According to r²SCAN+rVV10, ordered AgInTe1.5S0.5 in C2, monoclinic has a mean Bader charge (Ag) of 0.23 e, a mean Bader charge (In) of 0.95 e, a mean Bader charge (Te) of -0.49 e and a mean Bader charge (S) of -0.88 e.

At the r2SCAN level, Mg5Ge3 in I4/mcm, tetragonal shows an absorption of a small sphere in water (400 to 700 nm) of 8.3 μm²/μm³ and an absorption of a small sphere in water (700 to 1350 nm) of 4.9 μm²/μm³.

At the r²SCAN+U level, SrNi(SO4)2 in R-3, rhombohedral shows an energy of formation of -2.00 eV/atom.

According to r²SCAN+rVV10, LaMgAuTe3 in P21/m, monoclinic has an electron density of states mass of 0.54 m_e, an effective density of conduction states at 300 K of 9.8e+18 per cm³, a distance to the next conduction band of 0.66 eV, a hole mass of 0.32 m_e, a hole density of states mass of 0.56 m_e and an effective density of valence states at 300 K of 1.1e+19 per cm³.